First-principles data

With r2SCAN, we obtain for v_Fe^{0} in Er3Fe4Ge4 [Immm, orthorhombic] (at the Fe-rich extreme) a formation energy of 0.56 eV.
With r2SCAN, we obtain for v_Cu^{0} in CuGa3As2Te2 [P-4m2, tetragonal] (at the Cu-rich extreme) a formation energy of 0.08 eV.
Calculations on v_Al^{0} in InAl4Sb5 [Imm2, orthorhombic] (at the Al-rich extreme) with r2SCAN+rVV10 yield a formation energy of 2.86 eV.
With r2SCANh, we obtain for v_Se^{0} in HgBeSe2 [I-42d, tetragonal] (at the Se-rich extreme) a formation energy of 2.18 eV.
With r2SCAN, we obtain for v_Y^{0} in Y3Ir7B2 [R-3m, rhombohedral] (at the Y-rich extreme) a formation energy of 3.56 eV.
With r2SCAN, we obtain for v_K^{0} in KAuTl [Pnma, orthorhombic] (at the K-rich extreme) a formation energy of 1.37 eV.
With r2SCAN+rVV10, we obtain for v_Cu^{0} in YCu2ScTe4 [I-4, tetragonal] (at the Cu-rich extreme) a formation energy of 0.65 eV.
Calculations on a neutral O vacancy in La2MgRuO6 [P21/c] (O-rich) with r2SCAN yield a formation energy of 4.71 eV.